Calculated properties

Within ωB97M-V//ωB97X-D3(BJ), the gas-phase dissociation RuO2F2⁻ → RuOF2⁻ + O (remark: not checked against measurements; unsure, as CCSD(T) disagrees) is found to have an energy of dissociation at 0 K of 4.14 eV.

Within ωB97M-V//ωB97X-D3(BJ), the gas-phase dissociation Al(NMe3)⁺ → Al + NMe3⁺ (remark: not checked against measurements) is found to have an energy of dissociation at 0 K of 3.90 eV.

Within ωB97M-V//ωB97X-D3(BJ), the gas-phase dissociation Pt(C2H4)(CO)2⁺ → Pt(C2H4)(CO) + CO⁺ (remark: not checked against measurements) is found to have an energy of dissociation at 0 K of 7.25 eV.

the gas-phase dissociation LaCl2(OiPr)⁺ → LaCl(OiPr)⁺ + Cl was studied in ωB97M-V//ωB97X-D3(BJ) (remark: not checked against measurements), where its energy of dissociation at 0 K equals 1.44 eV.

Within ωB97M-V//ωB97X-D3(BJ), the dissociation of CaF⁺ into Ca and F⁺ in the gas phase (remark: not checked against measurements) is found to have an energy of dissociation at 0 K of 17.06 eV.

Within ωB97M-V//ωB97X-D3(BJ), the gas-phase dissociation MgEt(NH2)⁺ → Mg(NH2)⁺ + C2H5 (remark: not checked against measurements) is found to have an energy of dissociation at 0 K of 1.40 eV.

cleavage of free LaBr2(NH2)⁺ into LaBr2 and NH2 with the charge remaining on LaBr2 was studied in ωB97M-V//ωB97X-D3(BJ) (remark: not checked against measurements), where its energy of dissociation at 0 K equals 1.54 eV.

Within ωB97M-V//ωB97X-D3(BJ), gas-phase Al-atom loss from the Al(AsH3)⁺ cation to form AsH3⁺ (remark: not checked against measurements) is found to have an energy of dissociation at 0 K of 4.69 eV.

Within ωB97M-V//ωB97X-D3(BJ), the gas-phase dissociation n-C3F7OCF=CF2⁻ → CF3CFCF2OCFCF2 + F⁻ (parent molecule: perfluoro(propyl vinyl ether)) (remark: not checked against measurements) is found to have an energy of dissociation at 0 K of 2.09 eV.

the gas-phase dissociation AgCp⁻ → Ag⁻ + Cp was studied in ωB97M-V//ωB97X-D3(BJ) (remark: not checked against measurements), where its energy of dissociation at 0 K equals 1.70 eV.

Within ωB97M-V//ωB97X-D3(BJ), the gas-phase dissociation YCl2(OiPr)⁻ → YCl2 + OiPr⁻ (remark: not checked against measurements) is found to have an energy of dissociation at 0 K of 4.42 eV.

removal of one neutral chlorine atom from gaseous BCl2(O2CH)⁻ to leave BCl(O2CH)⁻ was studied in ωB97M-V//ωB97X-D3(BJ) (remark: not checked against measurements), where its energy of dissociation at 0 K equals 3.92 eV.

Within ωB97M-V//ωB97X-D3(BJ), the gas-phase dissociation GeCl2Br⁻ → GeCl2⁻ + Br (remark: not checked against measurements) is found to have an energy of dissociation at 0 K of 3.71 eV.

bond cleavage in isolated NbCl5(NH3)⁻ giving NbCl5⁻ + NH3 was studied in ωB97M-V//ωB97X-D3(BJ) (remark: not checked against measurements), where its energy of dissociation at 0 K equals 0.82 eV.

Within ωB97M-V//ωB97X-D3(BJ), the Ti(OH)2 + O⁺ dissociation channel of isolated TiO(OH)2⁺ (remark: not checked against measurements) is found to have an energy of dissociation at 0 K of 10.26 eV.

Within ωB97M-V//ωB97X-D3(BJ), the dissociation of Ni(CO)3(NH3)⁺ into Ni(CO)2(NH3) and CO⁺ in the gas phase (remark: not checked against measurements; the double hybrid and the other functionals disagree) is found to have an energy of dissociation at 0 K of 8.48 eV.